DFT results

At the B1WC level, H2O2PRb (Pnma) shows a calculated widest gap in the density of states around E_F of 6.580 eV and a calculated energy separation between the highest filled and lowest empty states of 6.580 eV.
According to MACE-MPA-0 (machine-learned potential), Hf2Ir (I4/mmm) has a Hill-averaged shear modulus G_H of 64.78 GPa, a Young's modulus E in the Hill approximation of 174.1 GPa, an elastic stiffness c11 of 250.1 GPa, an elastic stiffness c12 of 141.4 GPa, an elastic stiffness c13 of 150.7 GPa and an elastic stiffness c33 of 300.1 GPa.